CmCl3 (#176) was studied in r²SCAN, where its E_form equals -2.55 eV atom⁻¹.
CsPt2Se3 (#166) was studied in r²SCAN+rVV10, where its E_form equals -0.76 eV atom⁻¹.
Ba2IrO4 (#139) was studied in r²SCAN, where its E_form equals -2.13 eV atom⁻¹.
NiPS3 (#12) was studied in r²SCAN+rVV10, where its E_form equals -0.43 eV atom⁻¹.
Zn2HfO4 (#12) was studied in r²SCAN, where its E_form equals -2.50 eV atom⁻¹.
K3Gd(BH4)6 (P21/c) was studied in r²SCAN, where its E_form equals -0.39 eV atom⁻¹.
Within r²SCAN+U, SrV(PO4)2 (C2/m) is found to have an E_form of -2.80 eV atom⁻¹.
Cs5Au3H (I4/mcm) was studied in r²SCAN, where its E_form equals -0.28 eV atom⁻¹.